First-principles data

Hg1 Pb3 Se2 Te2 [No. 156] was studied in rev-vdW-DF2, where its atomic volume equals 41 Å³ per atom.